First-principles data

We ran PBEsol+DMFT at 600 K, paramagnetic on cubic Lu2Rh2O7 (Fd-3m, No. 227) (double counting: following, kelvin: 600) and found that its DMFT gap in the paramagnetic phase is 0.0 eV, its ratio of the DMFT effective mass to the band mass is 2.3, its DMFT-calculated electronic heat capacity coefficient per f.u. is 84.3 mJ/(mol K²), its largest persistent on-site moment along one axis in the paramagnetic DMFT solution is 0.7 Bohr magnetons and its largest single-axis instantaneous local moment from dynamical mean-field theory is 1.45 Bohr magnetons.
When orthorhombic HgSiO3 (Pnma, No. 62) is calculated with DFT (r2SCAN), the volume per atom is 14.2 Å³ per atom.
When rhombohedral LiThAsTe (R3m, No. 160) is calculated with r²SCAN+rVV10, the enthalpy of formation is -1.28 eV per atom.
We ran DFT (r2SCAN) on triclinic Pr4MgMn3O12 (P-1, No. 2) (remark: 4f moments left out) and found that its largest local moment is 3.38 Bohr magnetons, its magnetization is 0.55 T, its abs(P(EF)) is 100 % and its energy of the lowest non-ferromagnetic order relative to the ferromagnetic state is 18 meV per magnetic atom.
When orthorhombic Li3Mg2ZnN3 (Imm2, No. 44) is calculated with DFT (r2SCAN), the volume per atom is 10.0 Å³ per atom.
When trigonal Ag2BaMnV2O8 (P-3, No. 147) is calculated with r²SCAN+U (remark: the magnetic order is undecided), the largest local moment is 4.18 Bohr magnetons, the magnetization is 0.30 T and the energy of the lowest non-ferromagnetic order relative to the ferromagnetic state is 0.0 meV per magnetic atom.
We ran r²SCAN+rVV10 on LuMg2InTe5 (P3m1) and found that its magnetic moment is 0.00 μ_B/atom.
When orthorhombic LiMnTiO4 (Imma, No. 74) is calculated with hybrid DFT (HSE06), the calculated E_gap is 2.61 eV.
When triclinic Y2Pt3Si (P-1, No. 2) is calculated with DFT (r2SCAN), the volume per atom is 19.2 Å³ per atom.
When rhombohedral B3As (R3, No. 146) is calculated with DFT (r2SCAN), the volume per atom is 10.9 Å³ per atom.
When half-Heusler HfRhSb is calculated with rev-vdW-DF2, the enthalpy of formation is -0.91 eV per atom.
When monoclinic La5OsS3Cl (Cm, No. 8) (ISPIN = 1) is calculated with DFT (r2SCAN), the rigidity modulus is 30 GPa and the Young's modulus E is 77 GPa.